- trigonal GaAl2N3 (P-3m1, trigonal), at 8 GPa: DFT-PBEsol minimum optical phonon frequency ω_min at the Γ point (imaginary modes negative) 181.3 1/cm, directionally averaged lattice thermal conductivity κL at 300 K 26.89 W/(m K), phonon thermal conductivity perpendicular to the c-axis at 300 K 28.74 W/(m K), c-axis κ_lat at 300 K 23.19 W/(m K), direction-averaged lattice contribution to the thermal conductivity at 300 K with every element isotopically pure 27.11 W/(m K)
- tetragonal MoRh (P4/mmm, tetragonal): DFT-PBEsol minimum optical phonon frequency ω_min at the Γ point (imaginary modes negative) 153.6 1/cm